formula  case  functional  remark  energy of mixing from InTe and InS as such sheets [meV/atom]
In6TeS5  free-standing 2D crystal  RPBE  doubtful: it includes the strain energy of another functional's geometry  7.785